* Sc5Li3O8 [P-4m2, No. 115], spin-orbit: if heavy: isotropic Eliashberg theory in r2SCAN r2SCAN superconducting transition temperature from isotropic Eliashberg theory including any spin-orbit correction 0.4 K
* osbornite (TiN): isotropic Eliashberg theory in r2SCAN r2SCAN superconducting transition temperature from isotropic Eliashberg theory including any spin-orbit correction 11.6 K
* Nb4Sr3O12 [Im-3, No. 204]: isotropic Eliashberg theory in r2SCAN r2SCAN superconducting transition temperature from isotropic Eliashberg theory including any spin-orbit correction 0.0 K
* NiCa3Li [Pnma, No. 62], spin-orbit: if heavy: isotropic Eliashberg theory in r2SCAN r2SCAN superconducting transition temperature from isotropic Eliashberg theory including any spin-orbit correction 0.0 K